Mg₆RhPt₅ in #65 by PBEsol -> calculated bandgap energy 0.00 eV
CoRhNi₄Zn₂C₂ in #139 by rev-vdW-DF2 -> DOS near EF (about ±0.2 eV) 0.718 states/eV per atom
In₄AlN₄Sb in #160, -2% (0001) biaxial strain by SOGGA -> DOS near EF (about ±0.2 eV) 0.165 states/eV per atom
SrCaFeSnO₆ in #216 by BEEF-vdW -> cell volume per atom 12.7 Å^3/atom